[r²SCAN+rVV10] SnSr2Te4 (space group Ama2): electron density-of-states effective mass = 0.32 m_0, N_C (300 K) = 4.6e+18 per cm³, energy separation to the next conduction band = 0.71 eV, valence-band hole effective mass = 1.1 m_0, effective hole mass for density of states calculations = 2.7 m_0, valence band effective density of states N_v at 300 K = 1.1e+20 per cm³
[r2SCAN] Li2EuSiO4 (space group I-42m): electron density-of-states effective mass = 0.32 m_0, N_C (300 K) = 4.6e+18 per cm³, separation between the lowest conduction band and the next one of the same spin = 0.37 eV, energy offset to the CBM of the other spin channel = 0.19 eV, valence-band separation E_v1 − E_v2 within the VBM spin channel = 0.00 eV
[r2SCAN] monoclinic germanium dioxide: electron density-of-states effective mass = 0.26 m_0, N_C (300 K) = 3.2e+18 per cm³, energy separation to the next conduction band = 3.51 eV, valence-band hole effective mass = 3.0 m_0, effective hole mass for density of states calculations = 4.6 m_0, valence band effective density of states N_v at 300 K = 2.4e+20 per cm³
[r²SCAN+rVV10] TlAsTe2 (space group R3m): electron density-of-states effective mass = 0.69 m_0, N_C (300 K) = 1.4e+19 per cm³, energy separation to the next conduction band = 2.50 eV, valence-band hole effective mass = 0.47 m_0, effective hole mass for density of states calculations = 0.69 m_0, valence band effective density of states N_v at 300 K = 1.4e+19 per cm³
[r2SCAN] HgCs2F6 (space group P63mc): electron density-of-states effective mass = 20 m_0, N_C (300 K) = 2.2e+21 per cm³, separation between the lowest conduction band and the next one of the same spin = 0.00 eV, valence-band hole effective mass = 33 m_0, effective hole mass for density of states calculations = 18 m_0, valence band effective density of states N_v at 300 K = 2e+21 per cm³
[r²SCAN+rVV10] HgBa2S5 (space group Pnma): electron density-of-states effective mass = 1.8 m_0, N_C (300 K) = 5.9e+19 per cm³, energy separation to the next conduction band = 0.00 eV, valence-band hole effective mass = 3.7 m_0, effective hole mass for density of states calculations = 4.7 m_0, valence band effective density of states N_v at 300 K = 2.6e+20 per cm³
[r2SCAN] Ga2PbSb2O7 (space group R32): electron density-of-states effective mass = 3.6 m_0, N_C (300 K) = 1.7e+20 per cm³, energy separation to the next conduction band = 0.88 eV, valence-band hole effective mass = 0.94 m_0, effective hole mass for density of states calculations = 0.94 m_0, valence band effective density of states N_v at 300 K = 2.3e+19 per cm³
[r²SCAN+rVV10] hafnium tetrabromide (HfBr4) (space group P2/c): electron density-of-states effective mass = 5.5 m_0, N_C (300 K) = 3.3e+20 per cm³, energy separation to the next conduction band = 0.00 eV, valence-band hole effective mass = 1.9 m_0, effective hole mass for density of states calculations = 2.8 m_0, valence band effective density of states N_v at 300 K = 1.2e+20 per cm³